DFT results

crystal & space group & case & functional & theoretical VBM–CBM gap [eV] \\
\hline
ordered Ta$_{0.5}$Nb$_{0.5}$Ru$_3$ & P4/mmm & -0.75% uniaxial strain along [100] & r2SCAN & 0.00 \\
NbTa3Si4 & Pmmm & at 20 GPa & PBE & 0.00 \\